- Be2SeS (Cmmm, #65): DFT (LDA) electron effective mass m* 0.60 m₀
- NiSn2F6 (P-3, #147): BEEF-vdW electron effective mass m* 2.97 m₀